With MACE-MPA-0 (machine-learned potential), we obtain for Cd3 Hg3 S2 Se4 (space group P1) a bulk modulus B0 of 42 GPa.